Simulation summary

Task: estimate the HSE06 result for monoclinic SrLaCrSnO6 in Pc.
Answer: theoretical direct band gap 3.79 eV and theoretical SOC-corrected band gap 3.78 eV